Calculated properties

crystal  space group  case  theory  result
Ti4CoAg  P4/mmm  neutral Ag vacancy, 24-atom cell  PBEsol  N(E) within ~0.4 eV of E$_F$ 0.807 states/eV per atom; spin polarization near E$_F$ 0.69 %; total spin moment m$_s$ of the cell 1.615 μB; largest single-site spin moment (m$_{max}$) 0.487 μB
CaZn$_3$Ga  I4mm  gallium-site lithium (Li$_{\mathrm{Ga}}$), on 1 of 5 sublattice sites  HISS  N(E) within ~0.4 eV of E$_F$ 0.350 states/eV per atom
L12 NbRu$_3$  Pm$\bar{3}$m  niobium-site gadolinium (Gd$_{\mathrm{Nb}}$), on 1 of 8 sublattice sites  HSE06  N(E) within ~0.4 eV of E$_F$ 0.863 states/eV per atom; spin polarization near E$_F$ 0.80 %; total spin moment m$_s$ of the cell 6.846 μB; largest single-site spin moment (m$_{max}$) 7.061 μB
SrCu$_3$O$_4$  Pm$\bar{3}$n  copper-site antimony (Sb$_{\mathrm{Cu}}$), on 1 of 12 sublattice sites  r2SCAN+SOC  N(E) within ~0.4 eV of E$_F$ 0.406 states/eV per atom